Calculated properties

## Co<sub>8</sub>Ru [I4/mmm]
DFT-r2SCAN results
remark: doubtful
R(589 nm): 64.28 %
refractive index at a wavelength of 589 nm: 2.945
Im(ñ) at 589 nm: 4.173
refractive index at a wavelength of 193 nm: 1.041
Im(ñ) at 193 nm: 1.847

## RuPbO<sub>3</sub> [Pnma]
PBEsol+DMFT results
largest long-lived d-shell local moment in the paramagnetic state: 0.867 μB
largest unscreened (instantaneous) d-shell local moment: 1.699 μB
mass enhancement m*/m: 1.930

## Pb<sub>3</sub>GaPd<sub>2</sub> [Fmm2]
DFT-PBEsol results
elastic Debye temperature θ<sub>D</sub>: 172.4 K

## Au<sub>2</sub>NiPd<sub>3</sub> [P4/mmm], in the Pd<sub>3</sub>NiCu<sub>2</sub> lattice
DFT-r2SCAN results
density of electronic states g(E) within roughly 0.2 eV on either side of the Fermi level: 0.579 states/eV per atom
spin polarization near the Fermi level: -54.41 %
maximum atom-resolved spin moment: 0.946 μB